Calculated properties

monoclinic HfO2 (P2_1/c), Ti–In defect pair (Ti_Hf–In_Hf), in its lowest form at each charge by HSE (remark: not checked against measurements) => formation energy relative to the unstrained crystal at -1.5% hydrostatic volume strain, charge -1, Fermi energy at the valence band edge -14 meV, formation energy relative to the unstrained crystal at +1.5% hydrostatic volume strain, charge -1, Fermi energy at the valence band edge 22 meV, formation energy at -2% (001) biaxial strain relative to the unstrained crystal, charge state -1, Fermi level at the valence band maximum -95 meV, formation energy at +2% (001) biaxial strain relative to the unstrained crystal, charge state -1, Fermi level at the valence band maximum 59 meV, change in defect formation energy at -1% strain under uniaxial stress along [100], charge state -1, Fermi level at the VBM 29 meV, change in defect formation energy at +1% strain under uniaxial stress along [100], charge state -1, Fermi level at the VBM -28 meV
monoclinic Ga2O3, Ga–N defect pair (Ga_i–N_O), in its lowest form at each charge by HSE (remark: not checked against measurements) => formation energy relative to the unstrained crystal at -1.5% hydrostatic volume strain, charge +2, Fermi energy at the valence band edge 290 meV, formation energy relative to the unstrained crystal at +1.5% hydrostatic volume strain, charge +2, Fermi energy at the valence band edge -280 meV, formation energy at -2% (001) biaxial strain relative to the unstrained crystal, charge state +2, Fermi level at the valence band maximum 436 meV, formation energy at +2% (001) biaxial strain relative to the unstrained crystal, charge state +2, Fermi level at the valence band maximum -270 meV, change in defect formation energy at -1% strain under uniaxial stress along [100], charge state +2, Fermi level at the VBM 104 meV, change in defect formation energy at +1% strain under uniaxial stress along [100], charge state +2, Fermi level at the VBM -108 meV